Ta(CH3)3Cl* → Ta(CH3)2Cl* + CH3* on Al3Ta(110) with Al termination and a C2H5 precoverage of 2.9 per nm², periodic surface cell of 1.4 square nanometres
functional: rev-vdW-DF2
remark: this method puts whole depositions too far uphill
reaction energy (each species adsorbed separately): 0.03 eV

third intermediate in the cleavage of the Si-Ge linkage of the SiF3-Ge(SiH3)3 SiGe cluster by F⁻ in aqueous solution, 3 further explicit waters, etchant at 1 mol/L, associative path; at this point: with the bond broken and a new group on the center
functional: ωB97M-V/SMD//B3LYP-D4
intrinsic atomic orbital charge on the central Si: 2.08 e
intrinsic atomic orbital charge on the leaving Ge: -0.60 e
Si-O Wiberg bond order (new bond): 0.58

CH3CH(CH3)NC(CH3)NC(CH3)CH3 adsorbed on the Al-terminated NiAl(100) surface
functional: r2SCAN+rVV10//rev-vdW-DF2
remark: the same calculation in rev-vdW-DF2 missed its lab check
adsorption energy (negative if bound): -3.79 eV
formation energy (against CH4(g), NH3(g) and H2(g)): 5.16 eV

clean Mo(110) surface, Nb atom (in Cl2Nb; bonded to 2 Cl, and to 4 Mo of the surface) of reacted NbCl5 (split into Cl2Nb (on Mo) and 3 × Cl (on Mo)), surface coverage 0.89 nm⁻²
functional: r2SCAN ΔSCF on r2SCAN+rVV10 geometries
remark: not checked against measurements; other products may be lower; less sure for a transition metal in a compound
core-level Nb 3d5/2 binding-energy shift (relative to Nb bonded to 5 Cl in gaseous NbCl5, after adding the adsorbate-free surface's work function): -6.67 eV
initial-state part of the Nb 3d5/2 shift (relative to Nb bonded to 5 Cl in gaseous NbCl5, after adding the adsorbate-free surface's work function): -3.34 eV
final-state (screening) part of the Nb 3d5/2 shift (relative to Nb bonded to 5 Cl in gaseous NbCl5, after adding the adsorbate-free surface's work function): -3.33 eV

Nb ad-cluster of 2 atoms on Ir(111), putative global minimum, unreacted with the surface
functional: PBEsol
remark: the same calculation in r2SCAN+rVV10 missed its lab check
binding energy per atom against isolated adatoms (positive if bound): -0.24 eV
energy to detach one atom as an isolated adatom: -0.49 eV
energy per atom relative to the bulk metal: 0.16 eV

amorphous indium zinc oxide with an atomic In:Zn ratio of 2:1, O atom (bonded to 3 In and 1 Zn; to 4 In without the defect; 2.92 Å from the defect) at an O vacancy holding two H (charge 0; as two H on metals; the missing O was bonded to 4 In; nearest metals In at 1.9 Å, In at 2.1 Å, In at 2.4 Å, In at 2.6 Å and In at 3.4 Å)
functional: LAK on r2SCAN geometries
remark: such values missed their lab check; a learned potential made the glass
quadrupole coupling C_Q of ¹⁷O: -2.28 MHz

F-doped amorphous Ga-Zn-O (one F_O, Ga:Zn = 2:1), O site, originally CN = 3 with r(O–Ga) = 1.87, 1.90, 1.94 Å
functional: r²SCAN
remark: a learned potential made the glass; not checked against measurements; one site in one model
Fermi level, counted upwards from the conduction band minimum, at which the ion takes two electrons and parts into a neutral O vacancy and a distant ion (charge +1): 0.22 eV

hydroxylated (-111) surface of monoclinic HfO2 with 2.3 terminal OH/nm² and 2.3 bridging OH/nm², band of the Hf-O stretch of OH bonded to two Hf (mixed with the bend of OH bonded to two Hf; antisymmetric Hf-O stretch of O bonded to four Hf; the lower in wavenumber of 2 such; one mode per cell) at the reacting site before the step O-H* + O-Hf(OH)3* → (O)2Hf(OH)2* + H2O (earlier: HfCl4 binds at O-H and loses Cl as HCl, then H2O replaces the grafted group's Cl with OH, releasing HCl (three times)), slab model with a cell area of 1.3 nm²
functional: rev-vdW-DF2
mean length of the stretching bonds: 2.186 Å

ferroelectric Pca2_1 ZrO2(111) film sandwiched between Ru(0001) electrodes under short-circuit conditions, 6 cation planes thick, hcp Ru strained to fit the film, abrupt single-domain model, polarization counted from cubic fluorite, with 1/2 O added for each outermost cation at its top interface, polarized away from the top interface
functional: HSE06 band edges on the r2SCAN+rVV10 line-up
remark: this method missed its lab check
electron barrier (interface that the polarization points away from): 2.53 eV
electron barrier (interface that the polarization points toward): 2.31 eV
hole barrier (interface that the polarization points away from): 2.98 eV
hole barrier (interface that the polarization points toward): 3.20 eV

cubic Y2O3 (Ia-3, No. 206), Bi_{Y}, on Y bonded to 6 O at 2.28 Å on average, magnetization 1 μB per cell at charge -1 and 0 μB per cell at charge -2, not the lowest-energy form at charge -1
functional: HSE06
remark: one charge is never the lowest (negative U); such barriers missed their lab check, and real ones can be far lower
classical capture barrier from the configuration-coordinate curves (electron capture at charge -1): 0.00 eV
Marcus capture barrier (electron capture at charge -1): 0.00 eV

amorphous indium zinc oxide with an atomic In:Zn ratio of 1:5, Zn atom (bonded to 4 O at 1.91 to 2.05 Å), undefected host, quenched structure no. 5
functional: r2SCAN with semicore states
remark: such values missed their lab check; a learned potential made the glass
quadrupole coupling C_Q of ⁶⁷Zn: 29.2 MHz

amorphous Ga-Zn oxide (Ga:Zn = 1:2), O atom (bonded to 2 Ga and 1 Zn; 2.67 Å from the defect) at interstitial H (charge -1; as a hydroxyl; nearest metals Ga at 2.4 Å, Ga at 2.6 Å, Zn at 2.6 Å, Zn at 2.8 Å and Zn at 3.0 Å)
functional: HSE06 on r2SCAN geometries
remark: such values missed their lab check; a learned potential made the glass; metals trap two of the electrons, and in HSE06 such forms are almost never as stable as charge +1; the sign means little, as η is near 1
quadrupole coupling C_Q of ¹⁷O: 5.11 MHz

ZnInGaO4 (R3m, No. 160), Pb_{Ga}, ordered structure, charge state +1, phonon-carrier scattering neglected, directionally averaged
functional: r2SCAN + T-matrix and Boltzmann transport
remark: this method missed its lab check on dopants that give free carriers; the defect's scattering is probably a little low; the real, disordered material conducts heat much less well
threshold defect concentration (lowering the lattice thermal conductivity at 300 K by 10%): 2.5e+19 cm⁻³
threshold defect concentration (lowering the lattice thermal conductivity at 300 K by 50%): 5.5e+20 cm⁻³

low-cristobalite SiO2(101) carrying 4.9 single (Q³) SiOH groups per 100 Å², reaction Al-O-H* + SiCl4 → Al-O-SiCl3* + HCl (next cycle's ligand exchange; following O-H* + AlMe3 → O-AlMe2* + CH4 and then O-AlMe2* + H2O → O-AlMe(OH)* + CH4 and then O-AlMe(OH)* + H2O → O-Al(OH)2* + CH4; the grafted Al is bonded to one O and one OH of the surface), computational cell spanning 1.63 nm^2
functional: transition-state theory on HSE06-D3(BJ)//r2SCAN+rVV10
remark: r2SCAN+rVV10 missed its lab check on barriers; a barrierless path may exist; the starting surface has a lower form
log10 of the rate constant of crossing the barrier in s⁻¹ (from the adsorbed state, 300 °C): 8.2
log10 of the rate constant of crossing the barrier in s⁻¹ (from the adsorbed state, 400 °C): 8.7

gas-phase abstraction WH2Cp2 + CF3 → WHCp2 + CHF3
functional: ωB97X-D3(BJ)
reaction entropy at 298 K and 1 bar: 5.4 J/(mol K)
zero-point contribution to the reaction enthalpy: 8.7 kJ/mol

hydroxylated monoclinic ZrO2(001) slab carrying 7.5 bridging OH groups per square nanometer, band of the O-H stretch of hydrogen-bonded OH bonded to two Zr (3 modes per cell) at the reacting site before the step O-H* + MoO2Cl2 → O-MoO2Cl* + HCl, slab model with a cell area of 1.1 nm²
functional: r2SCAN+rVV10
remark: such values missed their lab check in r2SCAN+rVV10; rough for a hydrogen-bonded group
anharmonic wavenumber (Morse estimate): 3327 cm-1